Computed values

| Compound | Symmetry | Method | Theoretical E_gap [eV] |
|---|---|---|---|
| tetragonal PbGeTe4 | I422, No. 97 | LDA | 0.00 |